Calculated properties

According to ωB97M(2)//PBE0-D3(BJ), the gas-phase reaction Hf(MeCp)(NEtMe)3 → Hf(MeCp)(NEtMe)2 + NEtMe (remark: not checked against measurements) has a bond-breaking enthalpy at 298 K of 383.9 kJ/mol.
At the ωB97M-V/SMD//B3LYP-D4 level, the intermediate in the aqueous cleavage of the Si-O bond of Si(OH)2-O in the ring Si(OH)2O(Si(OH)2O) (a cluster model of strained SiO2) by HF (3 further explicit waters, etchant at 1 mol/L, associative path; at this point: adduct) shows a Wiberg bond order (WBO) of the silicon–oxygen bond to the leaving group of 0.43, an IAO-derived charge of the silicon center of 1.93 e, an intrinsic atomic orbital (IAO) charge of the departing oxygen of -1.01 e and a Wiberg bond index (WBI) for the new Si-F bond of 0.53.
At the r2SCAN-D4//ωB97X-D3(BJ) level, the gas-phase dissociative ionization e⁻ + PCl2(SMe) → PCl(SMe)⁺ + Cl + 2 e⁻ (remark: not checked against measurements) shows a minimum energy thermochemically required for the reaction at 0 K of 10.79 eV.
At the ωB97M(2)//PBE0-D3(BJ) level, the gas-phase reaction Zn(OEt)2 → ZnH(OEt) + MeCHO (remark: not checked against measurements) shows an enthalpy of reaction at 298 K of 80.5 kJ/mol.
According to ωB97M-V//ωB97X-D3(BJ), the splitting of RuCl3(NH2)⁺ in vacuum into neutral RuCl3 and the NH2 cation (remark: not checked against measurements) has a D(0 K) of 4.46 eV.
At the B2GP-PLYP-D3(BJ)//ωB97X-D3(BJ) level, the gas-phase dissociative ionization e⁻ + BMe2(O2CH) → BMe2⁺ + O2CH + 2 e⁻ (remark: not checked against measurements) shows a minimum energy thermochemically required for the reaction at 0 K of 11.73 eV.
At the ωB97M-V without VV10//ωB97X-D3(BJ) level, gaseous Si(NEt2) (name: (diethylamido)silicon) (remark: not checked against measurements) shows a mean static electronic polarizability ⟨α⟩ of 14.6 Å^3.
At the r2SCAN+rVV10 level, thiophene adsorbed on Ru(0001), with a quarter layer of O in hcp hollows (2×2) (adsorbed without dissociation, 0.99/nm²) (remark: not checked against measurements; partly dissociated, with a bond stretched by over 18%; a bond of the surface opens) shows a binding energy to the surface (negative if bound) of -1.74 eV.
At the a collision-limit estimate on ωB97M(2)//PBE0-D3(BJ) level, the gas-phase reaction InMe2(NEt2) → InMe2 + NEt2 (remark: not checked against measurements) shows an upper limit of log10 k∞ (k∞ in s⁻¹) at 200 °C of -9.8, an upper limit of log10 k∞ (k∞ in s⁻¹) at 300 °C of -4.6 and an upper limit of log10 k∞ (k∞ in s⁻¹) at 400 °C of -1.0.
According to LAK on r2SCAN geometries, an In atom (neighbours O at 2.12, 2.13, 2.13, 2.17 and 2.21 Å; nearest metal In at 3.07 Å; 3.92 Å from the defect) at an O vacancy (charge +1; the missing O was bonded to 1 In and 3 Zn; nearest metals Zn at 1.7 Å, Zn at 2.3 Å, Zn at 2.4 Å, In at 2.6 Å and Zn at 3.3 Å) in amorphous indium zinc oxide with an atomic In:Zn ratio of 1:5 (remark: a learned potential made the glass; this form is never the stable one in HSE06) has an atomic s spin population ρs in the PAW sphere of 0.001 electrons, a p component of the local spin magnetization in the PAW sphere of 0.001 electrons and a d-orbital spin population in the atom's PAW sphere of 0.001 electrons.
According to DFT (PBEsol), the point defect Si_C in carbon (Fd-3m, cubic) (zero net charge) has an interatomic separation r(Si-C) for the 4 C atoms closest to Si of 1.72 Å and a stretching force constant between silicon and each of its 4 nearest carbon atoms of 28.8 eV/Å².
According to B2GP-PLYP-D3(BJ)//ωB97X-D3(BJ), the gas-phase dissociation OsO2F → OsOF + O (remark: not checked against measurements) has a bond dissociation energy at 0 K of 6.27 eV.